Q: What does harmonic transition-state theory on RPBE//rev-vdW-DF2 give for the reaction Rh(acac)(cod)* → Rh(cyclo[CCH2CH2CHCHCH2CH2CH])(acac)* + H* on Rh(211) precovered with 5.6 Al per nm² (1.78 nm² cell, acac: acetylacetonate, cod: 1,5-cyclooctadiene) (remark: it may split as it lands; may be too fast, as any rise to the separated fragments isn't counted)?
A: The log10 of the forward rate constant in s⁻¹ at 200 °C is 10.4, the log10 of the forward rate constant in s⁻¹ at 300 °C is 11.1 and the log10 of the forward rate constant in s⁻¹ at 400 °C is 11.6.

Task: estimate the harmonic transition-state theory on r²SCAN+rVV10//rev-vdW-DF2 result for the reaction Ir(EtCp)(cod)* → Ir(EtCp)* + cod* on Ir(111) precovered with 3.7 CO per nm² (1.61 nm² cell, cod: 1,5-cyclooctadiene) (remark: the same calculation in rev-vdW-DF2 missed its lab check on clean surfaces' barriers; the barrier may be too high, as the path starts above the reactants' lowest state; a lower path, on which other bonds change too, may exist; DFT didn't follow the whole path; may be too fast, as any rise to the separated fragments isn't counted).
Answer: log10 of the forward rate constant in s⁻¹ at 200 °C -4.9, log10 of the forward rate constant in s⁻¹ at 300 °C -1.7, log10 of the forward rate constant in s⁻¹ at 400 °C 0.6 and decadic logarithm of the reactive sticking coefficient at 300 °C in the absence of blocking by the layer -4.2

Q: What does harmonic transition-state theory on optB88-vdW//rev-vdW-DF2 give for the reaction MoO2(acac)2* → MoO2(CH3C(O)CC(CH3)O)(acac)* + H* on Mo(110) precovered with 4.6 O per nm² (1.75 nm² cell, acac: acetylacetonate) (remark: the same calculation in rev-vdW-DF2 missed its lab check on clean surfaces' barriers; may be too fast, as any rise to the separated fragments isn't counted)?
A: The log10 of the forward rate constant in s⁻¹ at 200 °C is 6.9, the log10 of the forward rate constant in s⁻¹ at 300 °C is 8.0, the log10 of the forward rate constant in s⁻¹ at 400 °C is 8.8 and the decadic logarithm of the reactive sticking coefficient at 300 °C in the absence of blocking by the layer is 0.0.

Q: What does harmonic transition-state theory on r²SCAN+rVV10//rev-vdW-DF2 give for the reaction HCOOH* → HCO* + OH* on Ru(0001) precovered with 4.9 C2H5 per nm² (1.02 nm² cell) (remark: the same calculation in rev-vdW-DF2 missed its lab check on clean surfaces' barriers; the layer has a lower arrangement that the search missed; the search may have missed a lower arrangement of the layer)?
A: The log10 of the forward rate constant in s⁻¹ at 200 °C is 9.6, the log10 of the forward rate constant in s⁻¹ at 300 °C is 10.0, the log10 of the forward rate constant in s⁻¹ at 400 °C is 10.3 and the log10 of the reverse rate constant in s⁻¹ at 300 °C, per site at unit coverages is 6.4.